1. (Si, Ce) co-doped monoclinic HfO2 (P21/c) with 3.12% Si and 3.12% Ce on the cation sites, zero pressure, one Hf30SiCeO64 SQS: r2SCAN+rVV10 mean Born effective charge of Si 4.31 e, mean Born effective charge of Hf 5.13 e, mean Born effective charge of Ce 5.39 e, mean Born effective charge of O -2.56 e
2. Hf0.25Zr0.75O2, tetragonal, S.G. P42/nmc, 6.25% of cation sites occupied by Si, zero pressure, one Zr23Hf7Si2O64 SQS: r2SCAN+rVV10 (remark: the tetragonal cell is distorted, and is tetragonal only on average) mean Born effective charge of Si 3.88 e, mean Born effective charge of Zr 5.37 e, mean Born effective charge of Hf 5.31 e, mean Born effective charge of O -2.63 e